Simulation summary

| Compound | Space group | Theory | Calculated band gap [eV] |
|---|---|---|---|
| LaAg(CO$_3$)$_2$ | C2/c, #15 | hybrid DFT (HSE06) | 4.92 |